With DFT-r2SCAN, we obtain for Ba(N3)2 (R-3m) a net magnetic moment μ of 0.00 μB per atom.
With DFT-r2SCAN, we obtain for LiAgO (P-6m2) a net magnetic moment μ of 0.00 μB per atom.